Calculated properties

When KTa(PO₄)₂ [#148] is calculated with HSE, the calculated band gap is 5.43 eV.

We ran HSE on K2SO3 [P-3m1] and found that its calculated band gap is 6.38 eV.

When Ba₃CuZnSb₃ [#174] is calculated with HSE, the calculated band gap is 0.54 eV.

We ran HSE on ZrSnO4 [Pnc2] and found that its calculated band gap is 4.85 eV.

When Sn₆SiO₈ [#216] is calculated with HSE, the calculated band gap is 2.07 eV.

We ran r²SCAN on BaSr₂SiO [#74] and found that its calculated band gap is 0.40 eV.

We ran r2SCAN+rVV10 on TaNbO2Cl4 [P-1] and found that its calculated band gap is 0.89 eV.

We ran HSE on TlCl [#225] and found that its calculated band gap is 3.16 eV. When TlCl (CsCl structure, Pm-3m) is measured, the band gap is 3.25 eV (4.2 K, indirect, X6+ to R6-).